| compound | functional | remark | result |
|---|---|---|---|
| one P atom on free-standing monolayer 1H-WSe2 with two Se vacancies, one in each face and as close as they can be | r2SCAN+rVV10 | r2SCAN+rVV10 missed the one such barrier measured; bonds of the sheet break open | transition-state energy for permeation relative to the free atom -3.37 eV; energy relative to an adatom on the pristine sheet, at the transition state for passing through -2.99 eV |
| the gas-phase dissociation MnCp(CO)(N2) → Mn(CO)(N2) + Cp | r2SCAN-D4//ωB97X-D3(BJ) | not checked against measurements; a ground state's spin is unsure | bond dissociation energy at 0 K 3.32 eV |